First-principles data

Zn<sub>3</sub>Cd<sub>4</sub>S<sub>5</sub>Te<sub>2</sub> (No. 160), -1% biaxial strain in the (0001) plane / DFT-HSE06 / theoretical VBM–CBM gap: 0.42 eV
AgCu (P63/mmc) / DFT-r2SCAN / calculated density: 8.636 g/cc / average nearest-neighbor distance: 2.495 Å / lattice constant a: 3.985 Å / c-axis length: 4.793 Å / average Ag-site bond length (6 nearest neighbors): 2.594 Å [experimental value: AgCu (amorphous): density 9.75 g/cm³ (metallic glass)]
AlB2-type Zn<sub>2</sub>Sc, -1% biaxial strain in the (0001) plane / PET-OMat-S (machine-learned potential) / strain energy: 1.842 meV per atom / average in-plane normal stress (+ tensile, − compressive): -1.761 GPa
CuAuZr<sub>2</sub> (No. 139) / DFT (LDA) / volume: 17.2 Å³ per atom
BeRbK<sub>3</sub>P<sub>2</sub> (No. 160) / PET-OMat-S (machine-learned potential) / volume: 33.8 Å³ per atom
Be<sub>2</sub>Li<sub>3</sub>NaS<sub>4</sub> (No. 8) / DFT-HSE06 / lattice constant a: 11.71 Å / b lattice parameter: 5.331 Å / c-axis length: 5.764 Å / calculated density: 2.014 g/cc / average nearest-neighbor distance: 2.280 Å / interaxial angle β in the conventional cell: 119.4 degrees
MgLiSeCl (No. 160) / DFT-r2SCAN / formation energy from the elements: -1.72 eV atom⁻¹
MgK<sub>2</sub>SiS<sub>4</sub> (No. 121) / DFT-PBEsol / hole conductivity effective mass (directional harmonic mean): 1.325 m0 / Hill shear modulus: 15.71 GPa / Hill Young's modulus E<sub>H</sub>: 39.90 GPa / C<sub>11</sub>: 52.55 GPa / C<sub>12</sub>: 12.24 GPa / C<sub>13</sub>: 10.54 GPa
BiAlCaO (No. 186) / mBJ / conduction-band effective mass: 0.29 m0
In2Sb2SeSTe4 (Cm, #8) / r2SCAN+D4 / conduction-band effective mass: 0.24 m0
InHfSc<sub>2</sub>C (No. 123), +1.5% uniaxial strain along [110] / vdW-DF-cx / electronic density of states near the Fermi level (within about 0.2 eV): 0.411 states/eV per atom / strain energy: 2.606 meV per atom / uniaxial stress (tension positive): 3.006 GPa
AuInAg2 (P4mm) / DFT (LDA) / electronic density of states near the Fermi level (within about 0.2 eV): 0.342 states/eV per atom